Computed values

r2SCAN+rVV10 predicts that the orthorhombic VSe<sub>5</sub> (021) surface (Cmcm) has a surface formation energy of 0.29 J/m2.
r²SCAN predicts that Sr3PtTe4 (Pmma) has a mass density of 5.75 g cm⁻³, an energy relative to competing phases of 170 meV atom⁻¹ and a cohesive energy of the solid of 3.97 eV/atom.
r2SCAN+rVV10 gives tetragonal Ga<sub>2</sub>GeSb (I-42d) a net spin moment of 0.00 μB/atom.
r²SCAN gives hexagonal U<sub>2</sub>Os<sub>3</sub>Si (P6<sub>3</sub>/mmc) (remark: the magnetic order is undecided) a net spin moment of 0.44 μB/atom.